compound; system; method; remark; peak absorption cross section at the oxygen K edge (1st peak out of 3) [Mb]; cross section at the 2nd of 3 maxima in the O K-edge NEXAFS [Mb]; O K-edge NEXAFS cross section at the 3rd of 3 maxima [Mb]
amorphous InGaZnO4; O atom (neighbours Ga at 1.82 Å (which has 4 O), Ga at 1.86 Å (4 O), In at 2.06 Å (6 O)), defect-free, quenched sample 3, 1 eV broadening, energy scale calibrated to ZnO's measured peak; LAK with a full core hole on r²SCAN geometries; "not checked against measurements; a learned potential made the glass"; 1.11; 0.91; 0.38